Crystal & System & Method & Remark & Result \\
\hline
interstitial H in amorphous Al-Sn-Zn oxide (Al:Sn:Zn = 1:2:4) & Fermi level at the conduction band minimum, against ½H2 & r2SCAN & a learned potential made the glass; not checked against measurements & site-to-site variation (standard deviation) of ΔH$_f$ for the defect with charge +1 0.30 eV; standard deviation σ of the site-resolved formation energies at charge -1 (hydridic H only at charge -1) 0.38 eV \\
interstitial O in amorphous In-Ga-Zn oxide (In:Ga:Zn = 3:2:1) & Fermi level at the conduction band minimum, against ½O2 & HSE06 (relaxed in HSE06) & a learned potential made the glass; not checked against measurements, and a related check on crystals missed & site-to-site variation (standard deviation) of ΔH$_f$ for the defect with charge -1 0.16 eV; site-to-site variation (standard deviation) of ΔH$_f$ for the defect with charge -2 0.28 eV \\
Cl occupying the oxygen site in amorphous 1:1:2 In-Ga-Zn oxide & Fermi level at the conduction-band minimum, relative to ½Cl$_2$ and ½O$_2$ & DD-PBE0 & a learned potential made the glass; not checked against measurements & site-to-site variation (standard deviation) of ΔH$_f$ for the defect with charge +1 0.49 eV \\
V_O in amorphous In-Ti-O (In:Ti = 5:1 at. ratio) & Fermi energy at E$_C$, chemical potential set by ½O$_2$ & HSE06 (relaxed in HSE06) & a learned potential made the glass; not checked against measurements; single trapped electrons weren't searched, and may be lower in hybrids & site-to-site variation (standard deviation) of ΔH$_f$ for the defect with charge +2 0.49 eV \\
oxygen vacancy in 10:1:1 amorphous In-Ga-Zn oxide (In:Ga:Zn cation ratio) & Fermi energy at E$_C$, chemical potential set by ½O$_2$ & HISS & a learned potential made the glass; not checked against measurements; some of its traps are shallow in r2SCAN, and may ionise in a larger cell & site-to-site variation (standard deviation) of ΔH$_f$ for the defect with charge 0 0.43 eV \\
oxygen vacancy in 3:1:2 amorphous In-Si-Zn oxide (In:Si:Zn cation ratio) & Fermi energy at E$_C$, chemical potential set by ½O$_2$ & HSE06 (relaxed in HSE06) & a learned potential made the glass; not checked against measurements; some of its traps are shallow in r2SCAN, and may ionise in a larger cell & site-to-site variation (standard deviation) of ΔH$_f$ for the defect with charge 0 0.72 eV \\
F dopant at the O site of amorphous Ga-Zn-O with cation ratio Ga:Zn = 1:2 & Fermi level at the conduction-band minimum, relative to ½F$_2$ and ½O$_2$ & DD-PBE0 & a learned potential made the glass; not checked against measurements; some of its traps are shallow in r2SCAN, and may ionise in a larger cell & site-to-site variation (standard deviation) of ΔH$_f$ for the defect with charge -1 0.47 eV \\